Computed values

formula & functional & remark & result \\
\hline
the reaction cyclo[CCH2CH2CHCHCHCH2CH]* → cyclo[CCCH2CH2CHCHCHCH2]* + H* on Rh(211) & harmonic transition-state theory on r2SCAN+rVV10//rev-vdW-DF2 & the same calculation in rev-vdW-DF2 missed its lab check on barriers; the slab's lower magnetic state isn't used & log10 of the forward rate constant in s⁻¹ (200 °C) 11.1; log10 of the forward rate constant in s⁻¹ (300 °C) 11.4; log10 of the forward rate constant in s⁻¹ (400 °C) 11.7; log10 of the backward rate constant in s⁻¹ (300 °C, per site at unit coverages) 3.5 \\
reaction AlH2(Cp)* → AlH2* + (Cp)* on Al-terminated Al3Ti(110) & harmonic transition-state theory on optB88-vdW//rev-vdW-DF2 & the same calculation in rev-vdW-DF2 missed its lab check on barriers; the saddle is mainly another motion than the bond's breaking & log10 of the forward rate constant in s⁻¹ (200 °C) 5.3; log10 of the forward rate constant in s⁻¹ (300 °C) 6.7; log10 of the forward rate constant in s⁻¹ (400 °C) 7.7; log10 of the backward rate constant in s⁻¹ (300 °C, per site at unit coverages) 9.7; log10 of the reaction probability per collision from the gas (300 °C) 0.0 \\
the reaction cyclo[C(CHC)CCCHCH]* → CCHCHC(C)CHC* on Ru(0001) & harmonic transition-state theory on r2SCAN+rVV10//rev-vdW-DF2 & the same calculation in rev-vdW-DF2 missed its lab check on barriers & log10 of the forward rate constant in s⁻¹ (200 °C) 7.9; log10 of the forward rate constant in s⁻¹ (300 °C) 9.0; log10 of the forward rate constant in s⁻¹ (400 °C) 9.8; log10 of the backward rate constant in s⁻¹ (300 °C) 0.5 \\
elementary step MoCl$_4$* + H* → MoCl$_3$* + HCl* on β-Mo$_2$N(001) with mixed Mo/N termination & harmonic transition-state theory on rev-vdW-DF2 & this method missed its lab check on barriers; only an estimate, as no saddle converged & log10 of the forward rate constant in s⁻¹ (200 °C, per site at unit coverages) -13.7; log10 of the forward rate constant in s⁻¹ (300 °C, per site at unit coverages) -8.8; log10 of the forward rate constant in s⁻¹ (400 °C, per site at unit coverages) -5.4; log10 of the backward rate constant in s⁻¹ (300 °C, per site at unit coverages) 8.8 \\